Computed values

optB88-vdW//r2SCAN+rVV10 run on bare W(110), tetrakis(ethylmethylamido)hafnium adsorbed on a full inhibitor layer of aniline (bound by aniline → C6H6N* + ½ H2; 2.7 per nm²), less one molecule per cell,, 1.48 nm² cell (remark: not checked against measurements) finished: E_ads of the molecule (negative = bound) = -1.40 eV
ωB97M-V//r2SCAN+rVV10 run on a-HfO2 surface covered with fluorine at 6.7 atoms/nm², bis(ethylcyclopentadienyl)ruthenium adsorbed, 1.19 nm² cell (remark: not checked against measurements; crowded by its periodic images; one patch of a glass that a learned potential made; the slab has a lower form) finished: E_ads of the molecule (negative = bound) = -1.53 eV
optB88-vdW//r2SCAN+rVV10 run on Mo(110), with half a layer of O in threefold hollows (2×1), MoO2Cl2 adsorbed, 1.12 nm² cell (remark: not checked against measurements; a bond of the adsorbed molecule is much longer than in the gas) finished: E_ads of the molecule (negative = bound) = -2.18 eV
r2SCAN+rVV10 run on clean Cu(111) surface, triethylaluminium adsorbed on a full inhibitor layer of butanethiol (bound by BuSH → C4H9S* + ½ H2; 6.1 per nm²), less one molecule per cell,, 1.48 nm² cell (remark: not checked against measurements) finished: E_ads of the molecule (negative = bound) = -0.70 eV